First-principles data

Formula & Symmetry & Theory & Result \\
\hline
orthorhombic Pb4Mn2O7 & Cmce, #64 & r2SCAN & magnetic moment 0.62 μB per atom \\
rhombohedral germanium carbide & R3m, #160 & r2SCAN & lattice constant a 3.228 Å; lattice constant c 39.66 Å; density 5.891 g/cm³; mean distance to the nearest neighbour 1.977 Å; shortest distance from Ge to another atom 1.977 Å \\